DFT results

ωB97M-V/SMD//B3LYP-D4 gives the aqueous reaction CH3C(O)OOH + Si(OH)3(Si(GeH3)(SiH3)2) → CH3COOH + Si(OH)3(OSi(GeH3)(SiH3)2) (undissociated molecules at 1 mol/L in pure water, no explicit solvent) (remark: checked against only a few measurements) a change in Gibbs energy on reaction at 25 °C of -516.2 kJ/mol and a reaction energy (electronic, no ZPE or thermal corrections) of -521.1 kJ/mol.

PBE0-D3(BJ)/SMD//B3LYP-D4 gives the aqueous reaction H3PO4 + Cd(OH)(SeH)(H2O)2 → P(O)(OH)2(OCd(OH)(H2O)2) + SeH2 (undissociated molecules at 1 mol/L in pure water, no explicit solvent) (remark: checked against only a few measurements) a change in Gibbs energy on reaction at 25 °C of 13.6 kJ/mol.